Calculated properties

[PBE+D3] ordered ZnSn0.5Si0.25Ge0.25O3 (R3, No. 146) (remark: doubtful: it includes the strain energy of another functional's geometry): mixing energy relative to Zn2SnGeO6 and Zn2SnSiO6 in the R3 structure = 4.093 meV per atom